First-principles data

We ran r2SCAN+rVV10 on the reaction C2H5O* + H2O → EtOH + OH* at a full inhibitor layer of ethanol (bound by EtOH + OH* → C2H5O* + H2O; 5.4 per nm²) on a-Al2O3 with an OH site density of 7.2 sites/nm² (1.11 nm² supercell) (remark: one patch of a glass that a learned potential made; the reference surface relaxed to a lower form; the slab has a lower form) and found that its Bader atomic charge of the Al atom taking part in the reaction, at the transition state is 2.60 e and its Bader atomic charge of the H atom taking part in the reaction, at the transition state is 0.62 e.